r2SCAN+rVV10+SOC run on trigonal LaScNi2Ga2 in P-3m1, neutral antisite Ga on the Sc sublattice, 24-atom supercell finished: density of states within about 0.4 eV of the Fermi energy = 0.658 states/eV per atom
DFT-PBEsol run on tetragonal MgHf2Ga9 in P4/mmm, neutral missing Hf atom, 24-atom supercell finished: density of states within about 0.4 eV of the Fermi energy = 0.403 states/eV per atom
PBEsol+SOC run on Ti2FeAl3 in P63/mmc finished: density of states within about 0.4 eV of the Fermi energy = 1.038 states/eV per atom, maximum local spin moment = 0.045 μ_B
DFT (LDA) run on SnSi5 in P3m1 finished: density of states within about 0.4 eV of the Fermi energy = 0.097 states/eV per atom
DFT-HSE06 run on Magnéli phase Ti5O9, O-site As (site 8 of 9), site fraction 1/18 (remark: doubtful: the cell isn't fully relaxed) finished: density of states within about 0.4 eV of the Fermi energy = 0.004 states/eV per atom, total spin moment per cell = 3 μ_B, maximum local spin moment = 0.713 μ_B
r2SCAN+rVV10+SOC run on orthorhombic HfPdAu2 in Pmmn, neutral missing Au atom, 32-atom supercell finished: density of states within about 0.4 eV of the Fermi energy = 0.409 states/eV per atom
r2SCAN+rVV10 run on Ca2YCu4Ge4 in C2/m finished: density of states within about 0.4 eV of the Fermi energy = 0.383 states/eV per atom
DFT-PBEsol run on tetragonal Ti2AgAl5 in P4/mmm, Al-site Hg (next to 8 Al and 4 Ti), site fraction 1/20 finished: density of states within about 0.4 eV of the Fermi energy = 0.421 states/eV per atom
DFT-PBEsol run on monoclinic RhAu2Bi4 in C2/m, neutral antisite Rh on the Au sublattice (next to 2 Au and 6 Bi), 28-atom supercell finished: density of states within about 0.4 eV of the Fermi energy = 0.490 states/eV per atom
DFT-r2SCAN run on hexagonal Fe2Co in P-6m2 finished: density of states within about 0.4 eV of the Fermi energy = 1.570 states/eV per atom
DFT-PBEsol run on CaCu2Zn2 in I4/mmm, Ga substituting for Zn, 1 in 10 finished: density of states within about 0.4 eV of the Fermi energy = 0.442 states/eV per atom
DFT (LDA) run on monoclinic Fe3Pt5 in C2/c, Fe-site Co (next to 4 Fe and 8 Pt), site fraction 1/12 finished: density of states within about 0.4 eV of the Fermi energy = 0.898 states/eV per atom, spin polarization P close to the Fermi level = -41.75 %, total spin moment per cell = 43.07 μ_B, maximum local spin moment = 3.053 μ_B